Within r2SCANh, Ag2 O3 Pt1 (space group Cm) is found to have a heat of formation of -0.35 eV atom⁻¹. Ba2Ta2O7 (space group Cmcm) was studied in r2SCAN meta-GGA, where its heat of formation equals -3.29 eV atom⁻¹. HfMoTe2SeS (space group P-3m1) was studied in rev-vdW-DF2, where its heat of formation equals -0.86 eV atom⁻¹. Within r2SCAN meta-GGA, Bi1 Pt5 Se3 (space group Pc) is found to have a heat of formation of -0.29 eV atom⁻¹. VIrGe (space group F-43m) was studied in r2SCAN+rVV10, where its heat of formation equals -0.54 eV atom⁻¹. Within r2SCAN meta-GGA, Co2 Se1 Sn1 Ti2 (space group P-4m2) is found to have a heat of formation of -0.56 eV atom⁻¹. Al6 As10 Ga3 Li1 Sn1 (space group R3m) was studied in r2SCAN meta-GGA, where its heat of formation equals -0.54 eV atom⁻¹. NaPrFeAlO6 (space group P21/m) was studied in r2SCANh, where its heat of formation equals -2.46 eV atom⁻¹. Bi2 Br1 Cl1 Dy2 Nd2 O8 (space group P4mm) was studied in r2SCAN meta-GGA, where its heat of formation equals -2.87 eV atom⁻¹. Ge1 Sc1 Te3 (space group R-3) was studied in r2SCAN meta-GGA, where its heat of formation equals -0.78 eV atom⁻¹. Within r2SCAN+rVV10, Ge3 Se6 Te2 (space group Cccm) is found to have a heat of formation of -0.18 eV atom⁻¹. Al8Si (space group I4/mmm) was studied in r2SCAN meta-GGA, where its heat of formation equals 0.06 eV atom⁻¹. Within r2SCAN meta-GGA, scandium dioxide (space group Immm) is found to have a heat of formation of -3.02 eV atom⁻¹. Within r2SCAN meta-GGA, Cu3 Li1 Re6 S2 Se6 Te3 (space group R-3c) is found to have a heat of formation of -0.40 eV atom⁻¹. C7 Hf1 Ta13 (space group P3) was studied in r2SCAN meta-GGA, where its heat of formation equals -0.70 eV atom⁻¹. Within r2SCAN+U+rVV10, Br3 Cl6 Na1 Ti2 (space group P6₃/m) (spin-restricted) is found to have a heat of formation of -1.63 eV atom⁻¹. Within DFT (PBEsol), Ca4 In2 N1 (space group I4₁/amd) is found to have a heat of formation of -0.72 eV atom⁻¹. Ag2CdGeTe2Se2 (space group C2) was studied in r2SCAN+rVV10, where its heat of formation equals -0.25 eV atom⁻¹. Within r2SCAN meta-GGA, Ga3 In2 N1 O6 (space group P3m1) is found to have a heat of formation of -1.74 eV atom⁻¹. Within r2SCAN meta-GGA, Al3 As2 Cu1 Te2 (space group P-4m2) is found to have a heat of formation of -0.51 eV atom⁻¹. Within r2SCAN+U, Cu2 O11 Ta4 (space group P2₁/c) is found to have a heat of formation of -2.71 eV atom⁻¹. In1 S2 Y1 (space group R-3m) was studied in HSE06 hybrid DFT, where its heat of formation equals -1.56 eV atom⁻¹. Within r2SCAN meta-GGA, As1 Ge1 In1 S1 (space group R3m) is found to have a heat of formation of -0.36 eV atom⁻¹. Within HSE06 hybrid DFT, BiInO3 (space group Pna21) is found to have a heat of formation of -1.33 eV atom⁻¹. Within r2SCAN meta-GGA, Hg1 Ta2 (space group I4/mmm) is found to have a heat of formation of 0.30 eV atom⁻¹. Within r2SCAN+D4, Y2NF2 (space group P-3m1) is found to have a heat of formation of -3.13 eV atom⁻¹. Within r2SCAN meta-GGA, Au1 H4 Y2 (space group I4/mmm) is found to have a heat of formation of -0.61 eV atom⁻¹. Within r2SCAN meta-GGA, Si2O3 (space group P-62c) is found to have a heat of formation of -2.58 eV atom⁻¹. Mg1 N5 Sc2 Zr2 (space group Immm) was studied in r2SCAN meta-GGA, where its heat of formation equals -1.93 eV atom⁻¹. DyMg2Rh3 (space group P-3m1) was studied in r2SCAN meta-GGA, where its heat of formation equals -0.67 eV atom⁻¹. O6 Rh2 W1 (space group P4₂/mnm) was studied in r2SCAN+U, where its heat of formation equals -1.53 eV atom⁻¹. Within r2SCAN meta-GGA, Al3 Cu1 Ni1 (space group P3m1) is found to have a heat of formation of -0.46 eV atom⁻¹.